| compound | case | method | remark | ²H quadrupole coupling C_Q (eQV_zz/h) [MHz] | asymmetry η_Q of the quadrupole coupling tensor |
|---|---|---|---|---|---|
| low-density a-InGaZnO₄ (ρ = 5.24 g/cm³) | H atom (neighbours Zn at 1.62 Å (which has 3 O), Zn at 1.76 Å (4 O); nearest O at 2.54 and 2.58 Å) at an O vacancy holding two H (charge 0; as two H on metals; the missing O was bonded to 2 In and 2 Zn; nearest metals In at 1.9 Å, In at 2.2 Å, Zn at 2.3 Å, Zn at 2.3 Å and Ga at 3.4 Å) | r²SCAN | such values missed their lab check, which had only other elements; a learned potential made the glass | 0.050 | 0.61 |